| Formula | Case | Method | Remark | Harmonic frequency ω [cm⁻¹] |
|---|---|---|---|---|
| amorphous HfO2 with 6.7 OH per nm² | band of the O-H stretch of OH bonded to two Hf (one mode per cell) at the reacting site after the step O-H* + MoO2Cl2 → O-MoO2Cl* + HCl, 1.2 nm² cell | rev-vdW-DF2 | such values missed their lab check in r2SCAN+rVV10; one small patch, and a learned potential made the glass; the product may have lower forms | 3675 |